Ge2SSe2Te (space group P3m1), on the lattice of Zr2SSe2Te by r2SCAN+rVV10 → density of states within about 0.2 eV of the Fermi level 0.325 states/eV per atom
Ti₄RuAlC₂ (space group P6̄m2), on the lattice of Zr4RuAlC2 by r2SCAN → calculated band gap 0.00 eV
Ba2SrPbTe2S2 (space group P2/m) by AM05 (remark: doubtful: it includes the strain energy of another functional's geometry) → energy of formation -1.45 eV/atom
GaAl₂As₂Sb (space group P3m1) by PET-MAD-S 1.6 (machine-learned potential) → volume 25.0 Å³/atom
BaMg2Cu2 (space group I4/mmm) by BEEF-vdW → density of states within about 0.2 eV of the Fermi level 0.529 states/eV per atom
WHfMoO₆ (space group P1) by LDA (remark: not the ground state) → net moment 0.00 μB/atom
Ga₃AlPAs₃ (space group P3m1), +1% biaxial strain in the (0001) plane by HSE06 → calculated smallest direct gap 1.475 eV, energy relative to the unstrained cell 2.473 meV/atom, mean in-plane stress, positive in tension 1.749 GPa
Ca2TeI2 (space group R-3m) by optB88-vdW → volume 37.3 Å³/atom